DFT results

- AgAuMn2As2 (space group P-4m2): DFT (PBEsol) average volume per atom 16.6 A^3/atom